Simulation summary

* rhombohedral ordered Ga0.5Al1.5O3 in R3, no. 146, -1% uniaxial strain along [0001]: MACE-MPA-0 (machine-learned potential) strain energy per atom 1.058 meV per atom, uniaxial stress (+ tensile, − compressive) -3.611 GPa
* C in R-3m, -0.5% uniaxial strain along [11-20]: rVV10 strain energy per atom 0.710 meV per atom, uniaxial stress (+ tensile, − compressive) -5.039 GPa
* triclinic Sc3LuLa4O12 in P-1, no. 2, +3% shear strain between [010] and [100]: PET-MAD-S 1.6+D3(BJ) (machine-learned potential) strain energy per atom 3.095 meV per atom, shear stress τ 2.443 GPa
* In3Al2As5 in Cm, +1.5% biaxial strain in the (100) plane: MACE-MPA-0+D3(BJ) (machine-learned potential) strain energy per atom 3.794 meV per atom, half-trace of the in-plane stress tensor (compression negative) 1.541 GPa
* HfZr2NbO8 in I-4, -3% uniaxial strain along [001], other dimensions held: GGA-PBE strain energy per atom 9.500 meV per atom, uniaxial stress (+ tensile, − compressive) -8.809 GPa
* Mo4AlS8 in F-43m, -0.75% biaxial strain in the (001) plane: MACE-MPA-0 (machine-learned potential) strain energy per atom 0.966 meV per atom, half-trace of the in-plane stress tensor (compression negative) -1.142 GPa
* Pb4SnSe4Te in R3m, -1.5% biaxial strain in the (0001) plane: GFN1-xTB (tight binding) strain energy per atom 3.052 meV per atom, half-trace of the in-plane stress tensor (compression negative) -1.234 GPa
* trigonal NbZrHfN3 in P3m1, no. 156, +0.8% biaxial strain in the (0001) plane: PET-OMat-S (machine-learned potential) strain energy per atom 1.609 meV per atom, half-trace of the in-plane stress tensor (compression negative) 2.824 GPa